Computed values

nickel diffusion along the Σ5 (310)[001] symmetric tilt grain boundary in fcc copper
functional: DFT-PBEsol
remark: the same calculation in r2SCAN missed its lab check
energy of substitutional Ni relative to the lowest-energy Ni configuration there: 0.00 eV
energy of substitutional Ni paired with an Cu-site vacancy, relative to the lowest-energy Ni state there: 0.74 eV
energy of interstitial or interstitialcy Ni above the most favourable Ni configuration there: 0.30 eV